1. monoclinic HfO$_2$, Ba–S defect pair (Ba$_{\mathrm{Hf}}$–S$_{\mathrm{O}}$), charge +1, spin 1/2, on the O site with 3 Hf at a mean 2.08 Å, about C1 symmetry, nucleus: O with 4 Hf at 2.12 to 2.29 Å and 1 O at 2.44 Å, 2.78 Å from the atom with the most spin: PBEsol on HSE06 geometries (remark: this charge is never the stable one) isotropic hyperfine interaction with the oxygen-17 nucleus -3.40 MHz, anisotropic ¹⁷O hyperfine coupling constant b (A∥ = a + 2b) -2.37 MHz, oxygen-17 quadrupole coupling constant (QCC) -1.11 MHz, Voronoi spin population of the atom 0.016 electrons
2. alpha-Al$_2$O$_3$ in #167, La–vacancy defect pair (La$_{\mathrm{Al}}$–V$_{\mathrm{O}}$), charge +1, spin 1/2, about C1 symmetry, nucleus: O with 4 Al at 1.92 to 2.00 Å, 4.25 Å from the atom with the most spin: DFT-HSE06 isotropic hyperfine interaction with the oxygen-17 nucleus -17.8 MHz, anisotropic ¹⁷O hyperfine coupling constant b (A∥ = a + 2b) -2.86 MHz, oxygen-17 quadrupole coupling constant (QCC) 2.94 MHz, η$_Q$ 0.27, Voronoi spin population of the atom 0.023 electrons, PAW-sphere s spin population of the atom 0.002 electrons
3. monoclinic ZrO$_2$, Sc–Ta defect pair (Sc$_{\mathrm{Zr}}$–Ta$_{\mathrm{Zr}}$), charge -1, spin 1/2, about C1 symmetry, nucleus: O with 1 Zr at 2.02 Å, 1 Ta at 2.03 Å and 1 Sc at 2.17 Å, 2.03 Å from the atom with the most spin: DD-PBE0 on HSE06 geometries isotropic hyperfine interaction with the oxygen-17 nucleus 4.82 MHz, anisotropic ¹⁷O hyperfine coupling constant b (A∥ = a + 2b) -2.63 MHz, oxygen-17 quadrupole coupling constant (QCC) -1.43 MHz, Voronoi spin population of the atom 0.033 electrons
4. ordered Hf$_{0.5}$Zr$_{0.5}$O$_2$ in #7, Sr-on-Hf substitution (Sr$_{\mathrm{Hf}}$), polar orthorhombic phase, Hf and Zr in alternate (001) planes, charge -1, spin 1/2, about C1 symmetry, nucleus: O with 1 Hf at 2.08 Å, 1 O at 2.08 Å, 1 Zr at 2.10 Å and 1 Sr at 2.34 Å, with the most spin: DD-PBE0 on HSE06 geometries (remark: this charge is never the stable one) isotropic hyperfine interaction with the oxygen-17 nucleus -50.4 MHz, anisotropic ¹⁷O hyperfine coupling constant b (A∥ = a + 2b) -94.7 MHz, oxygen-17 quadrupole coupling constant (QCC) -9.76 MHz, Voronoi spin population of the atom 0.586 electrons